{"formula": "GaBiO3", "sg": "Pc", "xc": "r2SCAN", "formation energy [eV/atom]": -1.67}